Calculated properties

[r2SCAN meta-GGA] Si5C3Ge2(100) surface in C2, 7.6 Å film: electron affinity χ = 4.3 eV
[CHGNet 0.3.0 (machine-learned potential)] ordered Sn0.5Si0.5O2(100) surface in Pmn21, 4.4 Å film: E_surf = 1.1 J/m2
[r²SCANh] ordered Mg0.5Zn0.5S0.75Se0.25(11-20) surface in P3m1, 3.9 Å film: valence band maximum below the vacuum level = 6.9 eV
[PBE+D3(BJ)] rhombohedral indium monoselenide, Si(In) (site 1 of 2), 1 in 14: cell parameter a = 4.032 angstrom, cell length c = 24.78 angstrom, average distance from the dopant site to its 4 nearest neighbors = 2.439 angstrom, per-atom volume change ΔV/V_0 = -0.722 %
[rSCAN] CuAgAs2Te2 in Pmn21, Br(Te) (next to 3 Ag and 1 As), 1 in 8: average DOS within approximately ±0.4 eV of the Fermi level = 0.282 states/eV per atom
[rSCAN] rock-salt ZnO in Fm-3m, (001) surface, 4.3 Å film (remark: doubtful: it includes the strain energy of another functional's geometry): E_surf = 0.9 J/m2
[DFT (PBE)] marcasite-type ruthenium diarsenide, Mn(Ru), 1 in 8: maximum atom-resolved spin moment = 1.252 Bohr magnetons
[PBE0@PBE] Si2GeN4 in P21/m, (010) surface, 7.4 Å film: theoretical band gap = 3.1 eV
[DFT (PBE)] TaSiC2(10-10) surface in P63mc, 13.9 Å film: average DOS within approximately ±0.2 eV of the Fermi level = 0.249 states/eV per atom
[RPBE+D3] ordered Sn0.5Ge0.5O2(001) surface in P-421m, 12.2 Å film: valence band maximum below the vacuum level = 5.7 eV
[MACE-MPA-0 (machine-learned potential)] ordered Si0.5Sn0.5(10-11) surface in R-3m, 14.3 Å film, hydrogen-capped: surface energy referenced to the bulk and molecular H2 = 0.236 J/m2
[DFT (PBE)] Ni-Au compound NiAu in P4/mmm, (110) face, 4.2 Å film: avg. NN distance r_NN = 2.601 angstrom, slab thickness d between the centres of the outermost atoms = 2.359 angstrom, minimum distance between any two atoms = 2.601 angstrom
[DFT (PBE)] Sn4HfS7Se3 in P1, Te(Se) (site 1 of 3), 1 in 6 (remark: doubtful: it includes the strain energy of another functional's geometry): substitutional energy = 0.5 eV
[DFT (PBE)] Hf-Pd-Bi compound HfPdBi in I4mm: bulk modulus B = 85 GPa
[DFT (PBEsol)] In2AlN3 (indium aluminum nitride) in P3m1, V(N) (q = 0) (site 6 of 6), 36-atom cell, from the pure elements (remark: doubtful): ΔE_f = 3.5 eV
[PET-MAD-S 1.6 (machine-learned potential)] HfNbO4 (hafnium niobium oxide) in Pc: bulk modulus B = 223 GPa
[DFT (PBE)] rocksalt indium arsenide(001) surface in Fm-3m, 8.6 Å film: work function = 4.7 eV; vs measured: InAs (zincblende, F-43m): work function = 4.55 eV
[HSE06@PBE] AlBN2(010) surface in Cm, 4.0 Å film: electron affinity χ = 3.2 eV
[PET-OMat-S (machine-learned potential)] rocksalt indium nitride(001) surface, 4.7 Å film: E_surf = 0.7 J/m2
[DFT-LDA] NbHfCN(11-20) surface in R3m, 9.6 Å film (remark: doubtful: it includes the strain energy of another functional's geometry): E_surf = 3.2 J/m2
[HSE06 hybrid DFT] hexagonal lithium phosphide(10-10) surface in P63/mmc, 10.9 Å film: theoretical smallest direct gap = 0.873 eV
[DFT (PBEsol)] ZrMoN2 (zirconium molybdenum nitride) in P-6m2, O(N), 1 in 18: average DOS within approximately ±0.4 eV of the Fermi level = 0.521 states/eV per atom
[DFT (PBE)] ordered In0.5Ga0.5Se in P2/m: volume = 24 Å³/atom
[r2SCAN meta-GGA] Ga5AlSb6 (gallium aluminum antimonide) in C222: cell parameter a = 6.143 angstrom, lattice parameter b = 18.43 angstrom, cell length c = 6.144 angstrom, volumetric mass density = 5.283 g/cm^3, avg. NN distance r_NN = 2.658 angstrom, average distance d_avg from Sb to the 4 nearest atoms = 2.660 angstrom